Computed values

[r²SCAN] Fe2Bi3 (R-3c): sizes of spin moments (with spin-orbit coupling, Fe) = 2.85 μB
[r²SCAN] Sr4IrZn (C2/c): states at the Fermi level = 0.61 per eV per atom
[HSE06] MgAs4 (P21/c): calculated band gap = 0.67 eV
[r²SCAN] CaSbO2I (Cmcm): mean Bader basin volume (Ca) = 13.4 Å³, mean Bader basin volume (Sb) = 18.7 Å³, mean Bader basin volume (O) = 14.3 Å³, mean Bader basin volume (I) = 42.4 Å³